HSE06 predicts that Hg on Mg's site in MgHgS2 (P3m1) (remark: further charges may be stable) has a (4+/0) CTL above the VBM of 0.09 eV and a (4+/0) CTL below the CBM of 1.64 eV.
r2SCAN predicts that the (130) Ca$_4$N$_2$S surface (Cmcm, No. 63) (CaS termination above 2 Ca, from the bulk band edges) has a valence band maximum below the vacuum level of 3.21 eV.
r2SCAN+rVV10 with HSE06 band edges predicts that hafnium sulfide (HfS$_2$) (R$\bar{3}$m, No. 166) has a p-type Fermi-level pinning energy relative to the valence band maximum of 0.38 eV and an n-type pinning energy below the conduction band minimum of -1.08 eV.
DD-RSH-CAM predicts that Li on Al's site in Li3AlN2 (Ia-3) has a (4+/3+) CTL above the VBM of 0.32 eV, a (4+/3+) CTL below the CBM of 4.84 eV, a (0/1-) CTL above the VBM of 1.55 eV, a (0/1-) CTL below the CBM of 3.61 eV, a (1-/2-) CTL above the VBM of 2.20 eV and a (1-/2-) CTL below the CBM of 2.96 eV.
r2SCAN gives a random mixed crystal of (Gd$_x$Y$_{1-x}$)$_2$Ti$_2$O$_7$ (x = 0.25) (Fd$\bar{3}$m, No. 227) a mixing enthalpy of 0.1 meV/atom, a solid-solution interaction parameter W of 0.002 eV per shared site, a net spin magnetic moment per atom of 0.00 μB/atom, a calculated density of 5.39 g/cc and a volume in excess of the Vegard's law prediction of 0.0 %.
r2SCAN gives a self-trapped hole (STH) in Ba$_3$P$_6$O$_6$N$_8$ (P$\bar{3}$, No. 147) a self-trapping energy of 0.23 eV, a height of the level above the top of the valence band of 1.32 eV and a strain energy of the distorted lattice of 1.09 eV.
r2SCAN with HSE06 band edges predicts that a $\mathrm{V_{O}}$ center in ordered Sr$_{0.25}$Ca$_{0.75}$HfO$_3$ (Pm, No. 6) (site 1b at 0.09 0.5 0.49) (remark: further charges may be stable) has a (2+/1+) CTL above the VBM of 3.65 eV, a (2+/1+) CTL below the CBM of 2.42 eV, a (1+/0) CTL above the VBM of 4.54 eV and a (1+/0) CTL below the CBM of 1.53 eV.
r2SCAN+rVV10 with HSE06 band edges gives F on Te's site in Cu2HgSnTe4 (I-42m) (remark: further charges may be stable) a (1+/1-) CTL above the VBM of 0.34 eV and a (1+/1-) CTL below the CBM of 0.04 eV.